DFT results

Q: What does PBEsol ΔSCF on r2SCAN+rVV10 geometries give for a surface Ir atom (bonded to 9 Ir, and to Al of the adsorbate; level with the adsorbate-free surface's top heavy atom) beside intact adsorbed AlMe2Cl on adsorbate-free Ir(111) (adsorption density 0.98 nm⁻²) (remark: its lab check passed, but had no case like this; partly dissociated, with a bond stretched by over 18%)?
A: The Ir 4f7/2 core-electron binding energy (CEBE) from E_F on a scale anchored to one measured line is 60.30 eV and the XPS chemical shift of Ir 4f7/2 from the substrate component is -0.51 eV.